First-principles data

Q: What does RPBE ΔSCF on r2SCAN+rVV10 geometries give for a surface Ni atom (bonded to 4 Si, and to C and Al of the adsorbate; 0.3 Å above the adsorbate-free surface's top heavy atom) beside intact adsorbed AlMe3 on pristine (010) facet of Pnma NiSi (smallest lattice constant b) (coverage 0.89 per nm²) (remark: its lab check passed, but had no case like this; the thin slab distorts; the surface is metastable, as it has a lower form; its calibration, in a metal, may not carry over; at best metastable, as a reacted form is lower)?
A: The EB(Ni 2p3/2) (EF = 0, calibrated to one experimental line) is 853.15 eV.

Task: estimate the PBEsol ΔSCF on r2SCAN+rVV10 geometries result for a surface Ni atom (bonded to 6 Al and 3 Ni, and to N of the adsorbate; 0.1 Å below the adsorbate-free surface's top heavy atom; one of 2 alike) beside adsorbed atomic N on bare NiAl(110) (coverage 1.08 per nm²) (remark: its lab check passed, but had no case like this; a bond of the surface opens).
Answer: EB(Ni 2p3/2) (EF = 0, calibrated to one experimental line) 852.67 eV and ΔBE(Ni 2p3/2) vs. the substrate peak -0.20 eV